First-principles data

[PBEsol on HSE06 geometries] baddeleyite (zirconium(IV) oxide), Va_{O}–Va_{Zr} center, charge -1, spin 1/2, on the O site with 3 Zr at a mean 2.09 Å, about C1 symmetry, nucleus: Zr with 7 O at 2.02 to 2.29 Å, 2.15 Å from the atom with the most spin (remark: this charge is never the stable one): C_Q(⁹¹Zr) = -20.8 MHz, atomic spin population (Voronoi partitioning) = -0.012 electrons
[HSE06] HfZrO4 (hafnium zirconate) (#7), N_{i}, polar orthorhombic phase, Hf and Zr in alternate (001) planes, charge -2, spin 1/2, about C1 symmetry, nucleus: Zr with 1 N at 2.11 Å and 7 O at 2.14 to 2.61 Å, 2.11 Å from the atom with the most spin (remark: this charge is never the stable one): C_Q(⁹¹Zr) = 39.7 MHz, quadrupolar asymmetry parameter η_Q = 0.20, atomic spin population (Voronoi partitioning) = -0.005 electrons, N_s↑ − N_s↓ in the atom's PAW sphere = -0.002 electrons, N_d↑ − N_d↓ in the atom's PAW sphere = -0.003 electrons, f-electron spin density integrated over the atomic PAW sphere = 0.001 electrons